Computed values

BeCu2GeS4 in Aem2, no. 39
functional: HSE
median energy of optical transitions: 6.996 eV
relative energy vs. I-4 ordering: 17.33 meV atom⁻¹

SNF in P-421c, at 3 GPa
functional: rev-vdW-DF2
median energy of optical transitions: 7.680 eV